DFT results

Compound; System; Theory; Remark; Hf 4f7/2 binding energy (referenced to the vacuum level of the adsorbate-free surface, calibrated to one measured line) [eV]
hydroxylated monoclinic HfO2(-111), with 2.3 terminal OH and 2.3 bridging OH per nm²; "surface Hf atom (bonded to 6 O, and to N of the adsorbate; 1.5 Å below the adsorbate-free surface's top heavy atom) beside the adsorbed product of the step O-Hf(NEt2)3* + H2O → O-Hf(NEt2)2(OH)* + HNEt2 (earlier: Hf(NEt2)4 binds at O-H and loses NEt2 as HNEt2), coverage 0.76 per nm²"; HSE06 ΔSCF on r2SCAN+rVV10 geometries; "its lab check passed, but had no case like this; its calibration, in a metal, may not carry over; the product may have lower forms; less sure for a transition metal in a compound"; 21.44
amorphous SiO₂ with a surface Si-CH₃ density of 4.1 nm⁻²; Hf atom (bonded to 4 F, and to 2 O of the surface) of intact adsorbed HfF4, coverage = 0.69/nm2; r2SCAN ΔSCF on r2SCAN+rVV10 geometries; "its lab check passed, but had no case like this; one small patch, and a learned potential made the glass; its calibration, in a metal, may not carry over; less sure for a transition metal in a compound"; 22.37